Calculated properties

As$_{4}$C$_{2}$O$_{4}$Se$_{3}$ in C2/c; r2SCAN+D3(BJ); average of the 2 shortest interatomic distances from the As site 2.052 Å
Ag$_{2}$As$_{2}$Cs$_{3}$K in Pm; HSE; average of the 2 shortest interatomic distances from the As site 2.549 Å